Sc₃N (R3̄c, rhombohedral) by SevenNet-0 (machine-learned potential) → volume per atom 18.5 Å3/atom